formula; space group; system; functional; remark; result
monoclinic HfO2; P21/c; As on O's site, on the O site with 3 Hf neighbours at a mean 2.08 Å, net spin 0 μB at charge +3 and 1 μB at charge +2, in a metastable form at charge +3; DD-r²SCAN; "it has rearranged away from the named sites; one charge is never the lowest (negative U); such values missed their lab check"; full width at half maximum of the emission band at 0 K for electron capture at charge +3 0.45 eV
β-trisilicon tetranitride; -; Sb-for-Si substitution, net magnetization 0 μB (q = -1), 1 μB (q = -2); HISS; "it has rearranged away from the named sites; such values missed their lab check"; spectral width of the emission at T = 0 K (h⁺ capture, initial q = -2) 0.58 eV
diamond cubic elemental silicon; -; pair made of substitutional Ag and a H interstitial defect, net magnetization 2 μB (q = 0), 1 μB (q = -1); HISS; "the spin is unsure; such values missed their lab check"; "full width at half maximum of the emission band at 0 K for electron capture at charge 0 0.09 eV; spectral width of the emission at T = 0 K (h⁺ capture, initial q = -1) 0.11 eV"